Computed values

formula	space group	case	theory	result	observed
HfVN2	P3m1	-	MACE-MPA-0 (machine-learned potential)	lowest optical phonon at the zone centre (negative if imaginary) 60.64 cm⁻¹	-
α-alane (aluminum hydride)	-	+2% uniaxial deformation along [0001], cell otherwise fixed	DFT (r2SCAN)	lowest optical phonon at the zone centre (negative if imaginary) 320.7 cm⁻¹	-
WC-type niobium nitride	P-6m2	shear strain of +2.4% between the [1-100] and [11-20] directions	DFT-PBEsol	lowest optical phonon at the zone centre (negative if imaginary) 523.5 cm⁻¹	-
h-boron nitride	P6_3/mmc	[1-100] axis strained uniaxially by -1%	vdW-DF-cx	lowest optical phonon at the zone centre (negative if imaginary) 50.36 cm⁻¹	-
silver tantalum niobium oxide (Ag2TaNbO6)	R3	-	DFT-PBE	lowest optical phonon at the zone centre (negative if imaginary) 63.57 cm⁻¹	-
intermetallic Li2PbSn	P4/mmm	[110] axis strained uniaxially by +3%	vdW-DF-cx	lowest optical phonon at the zone centre (negative if imaginary) -26.18 cm⁻¹	-
beryllium selenate (BeSeO4)	I-4	with the lattice vectors of BeSO4	DFT-PBEsol	lowest optical phonon at the zone centre (negative if imaginary) 190.7 cm⁻¹	-
rock-salt silver chloride	-	(001) in-plane biaxial strain of +2%	DFT (LDA)	lowest optical phonon at the zone centre (negative if imaginary) 101.2 cm⁻¹; mean electronic relative permittivity 5.693; long-wavelength refractive index (mean over directions) 2.386; birefringence (extraordinary less ordinary index) 0.067	unstrained AgCl (Fm-3m): electronic permittivity 4 (table mostly at 300 K), refractive index 2.07 (printed as n_e)